Computed values

## tetragonal SrCaTa2O6 (I-42m)
r²SCAN results
average DOS within approximately ±0.2 eV of the Fermi level: 0.261 states/eV per atom

## monoclinic Hf2ZrTiS8 (P2/m), +1.5% uniaxial strain along [010]
PBE+D3(BJ) results
lowest optical phonon frequency at Γ (imaginary shown as negative): 15.88 cm-1

## hexagonal B2NAs (P-6m2)
rVV10 results
calculated density: 3.288 g/cm^3
mean NN distance: 1.772 Å
length of lattice vector a: 3.069 Å
lattice parameter c: 6.845 Å
mean distance between the arsenic site and the 3 closest atoms: 1.772 Å

## Hf3S5Se, atomically thin sheet, -0.75% biaxial strain in its plane
PBEsol results
electron affinity: 5.18 eV